Calculated properties

Task: estimate the r²SCAN result for neutral V_O in monoclinic La2NdCuAl2O9 [No. 15] (remark: 4f moments left out).
Answer: change in total supercell magnetisation on introducing a vacancy 0.00 μB

Task: estimate the r²SCAN result for neutral V_N in monoclinic Y2Hf2N3 [No. 12].
Answer: change in total supercell magnetisation on introducing a vacancy 0.00 μB

Q: What does r²SCAN give for neutral V_N in rhombohedral Al12C3N8 [No. 160]?
A: The change in total supercell magnetisation on introducing a vacancy is 0.00 μB.

Task: estimate the r²SCAN result for a neutral N vacancy in TiSi2N4 [R-3m].
Answer: change in total supercell magnetisation on introducing a vacancy 0.00 μB

Task: estimate the r²SCAN result for a neutral N vacancy in Zr4N2H [C2/m].
Answer: change in total supercell magnetisation on introducing a vacancy 0.00 μB

Task: estimate the r²SCAN result for a neutral O vacancy in Ba6SbO4(AsO4)3 [R3m].
Answer: change in total supercell magnetisation on introducing a vacancy 0.00 μB

Q: What does r²SCAN give for neutral V_Si in monoclinic Lu14Si14O47 [No. 8]?
A: The change in total supercell magnetisation on introducing a vacancy is 0.00 μB.

Q: What does r²SCANh give for neutral V_S in rhombohedral Ca3Ga2As2S2 [No. 166]?
A: The change in total supercell magnetisation on introducing a vacancy is 0.00 μB.

Task: estimate the r²SCAN result for neutral V_N in cubic Si3B2N6 [No. 217].
Answer: change in total supercell magnetisation on introducing a vacancy 1 μB

Task: estimate the r²SCAN result for neutral V_O in rhombohedral Cd2AlTaO6 [No. 148].
Answer: change in total supercell magnetisation on introducing a vacancy 0.00 μB

Task: estimate the r²SCAN result for neutral v_O in monoclinic Ba12V4O19 [No. 12].
Answer: change in total supercell magnetisation on introducing a vacancy -2 μB

Q: What does r²SCAN+rVV10 give for neutral V_Te in tetragonal KSr4GaAs2Te3 [No. 84]?
A: The change in total supercell magnetisation on introducing a vacancy is 0.49 μB.

Q: What does r²SCAN give for neutral V_Se in orthorhombic WMo2Se6 [No. 63]?
A: The change in total supercell magnetisation on introducing a vacancy is 0.00 μB.

Task: estimate the r²SCAN result for a neutral Mg vacancy in MgPt2Cu [P4/mmm].
Answer: change in total supercell magnetisation on introducing a vacancy 0.00 μB

Q: What does r²SCAN+rVV10 give for neutral V_Sn in orthorhombic IrSnAs [No. 31]?
A: The change in total supercell magnetisation on introducing a vacancy is 0.00 μB.

Q: What does r²SCAN+U give for neutral V_O in rhombohedral Mg2HfTiO6 [No. 146]?
A: The change in total supercell magnetisation on introducing a vacancy is 2 μB.

Q: What does r²SCAN give for neutral V_N in monoclinic Li8Hf7N12 [No. 12]?
A: The change in total supercell magnetisation on introducing a vacancy is 0.00 μB.

Task: estimate the HSE result for a neutral O vacancy in TiAs2O5 [P21/c].
Answer: change in total supercell magnetisation on introducing a vacancy 0.00 μB

Q: What does r²SCAN give for neutral V_Hf in tetragonal Hf3Pt12In [No. 123]?
A: The change in total supercell magnetisation on introducing a vacancy is 0.00 μB.

Task: estimate the r²SCAN result for neutral V_Se in rhombohedral NaScSe2 [No. 166].
Answer: change in total supercell magnetisation on introducing a vacancy 0.00 μB

Task: estimate the r²SCAN result for neutral V_N in rhombohedral CoMn3Mo2N6 [No. 160].
Answer: change in total supercell magnetisation on introducing a vacancy 0.96 μB

Q: What does r²SCAN give for neutral V_Y in monoclinic Y9Co8Al7 [No. 6]?
A: The change in total supercell magnetisation on introducing a vacancy is -0.76 μB.

Task: estimate the r²SCAN+rVV10 result for a neutral Se vacancy in LiMoSe2 [P-1].
Answer: change in total supercell magnetisation on introducing a vacancy 0.00 μB

Q: What does r²SCAN give for a neutral N vacancy in Li31Zr16N31 [P3m1]?
A: The change in total supercell magnetisation on introducing a vacancy is 1 μB.